Simulation summary

compound & symmetry & case & functional & result & experiment \\
\hline
Co$_4$NbTa & F$\bar{4}$3m, No. 216 & uniaxially strained by +2% along [001] & PBE & volume 12.7 Å³/atom & - \\
β-cuprous mercuric iodide & I$\bar{4}$2m, No. 121 & - & GLLB-SC & electron effective mass 0.27 m_e & - \\
Ti2InC & P63/mmc & - & PET-MAD-S 1.6 (machine-learned potential) & volume 15.0 Å³/atom & - \\
SiC & Imm2 & - & PBEsol & formation energy 0.09 eV/atom & SiC (phase not stated): formation enthalpy = -65.3 kJ/mol (298 K) \\
AgAu3O2 & R-3m & +1.5% biaxial strain in the (0001) plane & PBEsol & lowest optical phonon at the zone centre (negative if imaginary) 53.94 cm⁻¹ & - \\
niobium(IV) oxide & Pa$\bar{3}$, No. 205 & - & HSE06 & computed band gap 0.00 eV & NbO2 (I41/a): band gap = 0.88 eV \\
Co4Al3Fe & P4/mmm & +3% biaxial strain in the (100) plane, other dimensions held & MACE-MPA-0 (machine-learned potential) & energy relative to the unstrained cell 24.69 meV/atom; mean in-plane stress, positive in tension 10.49 GPa & - \\
delafossite AgLuO$_2$ & R$\bar{3}$m, No. 166 & under 1.5 GPa pressure & HSEsol & computed smallest direct gap 4.287 eV & - \\